Simulation summary

Q: What does DFT-r2SCAN give for AcOs<sub>2</sub>Si<sub>2</sub> [I4/mmm, No. 139]?
A: The plasma frequency is 3.99 eV, the rms Fermi velocity is 5.97 ×10⁵ m/s, the resistivity times mean free path is 19.0 ×10⁻¹⁶ Ω m², the lowest plasma frequency is 3.19 eV, the highest plasma frequency is 5.24 eV and the resistivity times mean free path along best axis is 11.1 ×10⁻¹⁶ Ω m².

Task: estimate the DFT-r2SCAN result for Sc4HfAs5 [Immm].
Answer: plasma frequency 3.42 eV, rms Fermi velocity 6.74 ×10⁵ m/s, resistivity times mean free path 29.4 ×10⁻¹⁶ Ω m², lowest plasma frequency 2.85 eV, highest plasma frequency 3.74 eV and resistivity times mean free path along best axis 25.5 ×10⁻¹⁶ Ω m²

Task: estimate the DFT-r2SCAN result for Ta<sub>2</sub>CoNi<sub>6</sub> [C2/m, No. 12].
Answer: plasma frequency 2.53 eV, rms Fermi velocity 1.99 ×10⁵ m/s, resistivity times mean free path 17.4 ×10⁻¹⁶ Ω m², lowest plasma frequency 1.82 eV, highest plasma frequency 2.98 eV and resistivity times mean free path along best axis 13.9 ×10⁻¹⁶ Ω m²

Q: What does DFT-r2SCAN give for Ni<sub>2</sub>Cu<sub>7</sub>Zn<sub>3</sub> [I4/mmm, No. 139]?
A: The plasma frequency is 6.70 eV, the rms Fermi velocity is 7.36 ×10⁵ m/s, the resistivity times mean free path is 8.51 ×10⁻¹⁶ Ω m², the lowest plasma frequency is 6.29 eV, the highest plasma frequency is 6.89 eV and the resistivity times mean free path along best axis is 8.23 ×10⁻¹⁶ Ω m².

Task: estimate the DFT-r2SCAN result for Ti<sub>3</sub>Mn<sub>8</sub>In [Cm, No. 8].
Answer: plasma frequency 1.46 eV, rms Fermi velocity 1.41 ×10⁵ m/s, resistivity times mean free path 35.5 ×10⁻¹⁶ Ω m², lowest plasma frequency 0.93 eV, highest plasma frequency 1.85 eV and resistivity times mean free path along best axis 22.5 ×10⁻¹⁶ Ω m²

Task: estimate the DFT-r2SCAN result for BaIn [Cmcm].
Answer: plasma frequency 2.00 eV, rms Fermi velocity 4.54 ×10⁵ m/s, resistivity times mean free path 61.8 ×10⁻¹⁶ Ω m², lowest plasma frequency 1.88 eV, highest plasma frequency 2.15 eV and resistivity times mean free path along best axis 58.2 ×10⁻¹⁶ Ω m²

Task: estimate the DFT-r2SCAN result for HfNb<sub>5</sub>Mo<sub>6</sub> [Immm, No. 71].
Answer: plasma frequency 7.15 eV, rms Fermi velocity 6.86 ×10⁵ m/s, resistivity times mean free path 7.09 ×10⁻¹⁶ Ω m², lowest plasma frequency 6.52 eV, highest plasma frequency 7.84 eV and resistivity times mean free path along best axis 6.03 ×10⁻¹⁶ Ω m²

Task: estimate the DFT-r2SCAN result for Ca3YNi8 [R3m].
Answer: plasma frequency 3.15 eV, rms Fermi velocity 2.45 ×10⁵ m/s, resistivity times mean free path 13.6 ×10⁻¹⁶ Ω m², lowest plasma frequency 3.14 eV, highest plasma frequency 3.15 eV and resistivity times mean free path along best axis 13.4 ×10⁻¹⁶ Ω m²

Q: What does DFT-r2SCAN give for RhIr<sub>3</sub> [I4/mmm, No. 139]?
A: The plasma frequency is 8.95 eV, the rms Fermi velocity is 6.81 ×10⁵ m/s, the resistivity times mean free path is 4.43 ×10⁻¹⁶ Ω m², the lowest plasma frequency is 8.33 eV, the highest plasma frequency is 9.25 eV and the resistivity times mean free path along best axis is 4.21 ×10⁻¹⁶ Ω m².

Q: What does DFT-r2SCAN give for HfRhPtAl [I-4m2, No. 119]?
A: The plasma frequency is 2.64 eV, the rms Fermi velocity is 5.02 ×10⁵ m/s, the resistivity times mean free path is 38.1 ×10⁻¹⁶ Ω m², the lowest plasma frequency is 2.03 eV, the highest plasma frequency is 3.57 eV and the resistivity times mean free path along best axis is 22.9 ×10⁻¹⁶ Ω m².

Q: What does DFT-r2SCAN give for TmAl [Pbcm, No. 57]?
A: The plasma frequency is 2.46 eV, the rms Fermi velocity is 2.88 ×10⁵ m/s, the resistivity times mean free path is 25.8 ×10⁻¹⁶ Ω m², the lowest plasma frequency is 1.88 eV, the highest plasma frequency is 3.10 eV and the resistivity times mean free path along best axis is 17.0 ×10⁻¹⁶ Ω m².

Task: estimate the DFT-r2SCAN result for CaIrSi [P4/nmm, No. 129].
Answer: plasma frequency 3.83 eV, rms Fermi velocity 4.92 ×10⁵ m/s, resistivity times mean free path 17.2 ×10⁻¹⁶ Ω m², lowest plasma frequency 3.81 eV, highest plasma frequency 3.85 eV and resistivity times mean free path along best axis 16.7 ×10⁻¹⁶ Ω m²